Computed values

ZrV2C2 (space group Immm) was studied in HSE06, where its energy of formation equals -0.81 eV/atom.

Cu2PtAl3 (space group Cmmm) was studied in PET-OMat-S (machine-learned potential), where its energy of formation equals -0.45 eV/atom.

Al4Sb3P (space group P-43m) was studied in HSE06, where its energy of formation equals -0.34 eV/atom.

ordered Ga0.2Al0.8As (space group I-4m2) was studied in SCAN (remark: doubtful: it includes the strain energy of another functional's geometry), where its energy of formation equals -0.56 eV/atom.

Within MACE-MPA-0 (machine-learned potential), Mg2IrCuN2 (space group Pmmm) is found to have an energy of formation of -0.21 eV/atom.

Within HSE06, Hf2RhAu (space group P4/mmm) (remark: doubtful: it includes the strain energy of another functional's geometry) is found to have an energy of formation of -0.68 eV/atom.

AlAsSe3 (space group C2/m) was studied in rVV10, where its energy of formation equals -0.38 eV/atom.

Within optB88-vdW, CaYPt2 (space group P4/mmm) (remark: doubtful: it includes the strain energy of another functional's geometry) is found to have an energy of formation of -1.19 eV/atom.

Cu2Ga2SSe3 (space group C2) was studied in optPBE-vdW, where its energy of formation equals -0.53 eV/atom.

Within LDA, RbPCl6 (space group C2/m) is found to have an energy of formation of -1.17 eV/atom.

Cs2ZnCl2F3 (space group Cmmm) was studied in HSE06, where its energy of formation equals -2.00 eV/atom.

Within LDA, Ti3Te (space group Cmcm) is found to have an energy of formation of -0.34 eV/atom.

Within PET-OMAD-S (machine-learned potential), NbWTi2C4 (space group R3m) is found to have an energy of formation of -0.63 eV/atom.

Within mBEEF, Ta2VB4 (space group Immm) is found to have an energy of formation of -0.71 eV/atom.

Within GGA-PBEsol, TaSiAs (space group P4/nmm) is found to have an energy of formation of -0.59 eV/atom.

Within GGA-PBEsol, Ag3InAl2Se6 (space group I-4) is found to have an energy of formation of -0.50 eV/atom.

Within LDA, TiSnSeTe3 (space group P3m1) is found to have an energy of formation of -0.32 eV/atom.

Zn4SSe2Te (space group Amm2) was studied in r²SCAN, where its energy of formation equals -0.77 eV/atom.

Within vdW-DF2, NaSrCdBi (space group F-43m) is found to have an energy of formation of -0.60 eV/atom.

ZnN6 (space group C2) was studied in WC (remark: doubtful: it includes the strain energy of another functional's geometry), where its energy of formation equals 0.36 eV/atom. Experiment gives ZnN6 (phase not stated) a formation enthalpy of 52 kcal/mol (298.15 K).

Within r²SCAN, LuBiO4 (space group P2/c) is found to have an energy of formation of -2.22 eV/atom.

Within GGA-PBEsol, Mg2Sc2Ni (space group I4/mmm) is found to have an energy of formation of -0.24 eV/atom.

HfZr3SSe7 (space group P3m1) was studied in r²SCAN+D3(BJ), where its energy of formation equals -1.61 eV/atom.

LiCuAl2Se4 (space group I-4) was studied in rev-vdW-DF2, where its energy of formation equals -0.86 eV/atom.

Within GGA-PBEsol, ZrAuAl (space group P63mc) is found to have an energy of formation of -0.68 eV/atom.

Mg2NiAg (space group P4/mmm) was studied in r²SCAN, where its energy of formation equals -0.13 eV/atom.

Within r²SCAN, SrNbO3 (space group R-3c) is found to have an energy of formation of -3.14 eV/atom.

In2C (space group P63/mmc) was studied in PBEsol+D3(BJ), where its energy of formation equals 0.78 eV/atom.

Ba2SnSbO6 (space group Fm-3m) was studied in GGA-PBEsol, where its energy of formation equals -2.24 eV/atom.

Within SevenNet-l3i5 (machine-learned potential), BaSrAgZn (space group R3m) is found to have an energy of formation of -0.29 eV/atom.

Within LAK, CoIn4 (space group Pm-3m) (remark: doubtful: it includes the strain energy of another functional's geometry) is found to have an energy of formation of 0.15 eV/atom.

Within r²SCAN, KAs3 (space group I4/mcm) (remark: doubtful: it relaxed to a cell whose proportions differ from the given one's by over 8%) is found to have an energy of formation of 0.10 eV/atom.